{"formula": "Mg4SSe2Te", "sg": "Amm2", "xc": "PET-OMAD-S (machine-learned potential)", "lowest optical-branch frequency at the BZ center (negative for an imaginary mode) [1/cm]": 35.55}
{"formula": "SnSiGe", "sg": "No. 8", "case": "under biaxial strain of +1.6% in the (100) plane", "xc": "SevenNet-l3i5 (machine-learned potential)", "lowest optical-branch frequency at the BZ center (negative for an imaginary mode) [1/cm]": 64.43}
{"formula": "Fe3Co6InAl2", "sg": "Immm", "case": "-3.6% biaxial strain in the (001) plane", "xc": "DFT-PBEsol", "electronic DOS in a window of about ±0.4 eV centered on the Fermi energy [states/eV per atom]": 0.517, "spin polarization near the Fermi level [%]": -15.66, "maximum local spin moment [Bohr magnetons]": 2.690, "mean in-plane normal stress in the tension-positive convention [GPa]": -17.57}
{"formula": "Zr₃N₂O₃", "sg": "No. 63", "case": "under biaxial strain of +1.2% in the (001) plane", "xc": "DFT-PBE", "remark": "doubtful", "hole effective mass m_h* harmonically averaged over directions [m₀]": 1.007}
{"formula": "Mo₂FeMgO₈", "sg": "No. 12", "xc": "DFT-r2SCAN", "maximum local spin moment [Bohr magnetons]": 3.670}
{"formula": "ZnCdO₂", "sg": "No. 166", "xc": "DFT-PBE", "formation energy from the elements [eV atom⁻¹]": -1.12}
{"formula": "MnSnNBi", "sg": "No. 156", "xc": "DFT-PBE", "remark": "not the ground state", "electronic DOS in a window of about ±0.2 eV centered on the Fermi energy [states/eV per atom]": 0.539, "Fermi-surface average of v_F [10⁵ m/s]": 3.604, "spin polarization near the Fermi level [%]": -1.28, "maximum local spin moment [Bohr magnetons]": 3.555}
{"formula": "2H-SiGe", "xc": "MACE-MPA-0 (machine-learned potential)", "incompressibility [GPa]": 77}
{"formula": "hexagonal Ta5Si3", "sg": "P63/mcm", "xc": "DFT-r2SCAN", "electronic DOS in a window of about ±0.4 eV centered on the Fermi energy [states/eV per atom]": 0.578}
{"formula": "3R-tungsten disulphide", "sg": "No. 160", "case": "uniaxially strained by -1% along [0001]", "lab value": "unstrained WS2 (3R, R3m): smallest direct gap 2.06 eV (77 K, A exciton transition energy, exciton binding not added)", "xc": "HSE06@PBE", "theoretical smallest direct gap [eV]": 2.438}
{"formula": "HgMg₅O₆", "sg": "No. 12", "xc": "DFT-PBE", "volumetric mass density [g/cm^3]": 5.470, "average nearest-neighbor distance [angstrom]": 2.128, "unit cell dimension a [angstrom]": 16.17, "lattice parameter b [angstrom]": 3.086, "cell parameter along the c axis [angstrom]": 5.381, "β (conventional cell) [°]": 109.0}
{"formula": "α-GeTe", "sg": "R3m", "lab value": "optical gap 0.5 eV", "xc": "PBE0", "theoretical VBM–CBM gap [eV]": 1.42}
{"formula": "Pb2CeWS6", "sg": "P4/mmm", "xc": "DFT (LDA)", "remark": "doubtful", "electronic DOS in a window of about ±0.2 eV centered on the Fermi energy [states/eV per atom]": 0.793, "maximum local spin moment [Bohr magnetons]": 0.000}
{"formula": "NiPtSe2", "sg": "P-3m1", "xc": "MACE-MPA-0 (machine-learned potential)", "atomic volume [Å3/atom]": 17.6}
{"formula": "ZrHf₂SiO₈", "sg": "No. 6", "xc": "DFT-PBEsol", "volumetric mass density [g/cm^3]": 7.659, "average nearest-neighbor distance [angstrom]": 1.893, "unit cell dimension a [angstrom]": 5.365, "lattice parameter b [angstrom]": 3.507, "cell parameter along the c axis [angstrom]": 7.113, "β (conventional cell) [°]": 101.7}
{"formula": "PbMgS2", "sg": "P-6m2", "xc": "r2SCAN+rVV10", "formation energy from the elements [eV atom⁻¹]": -0.89}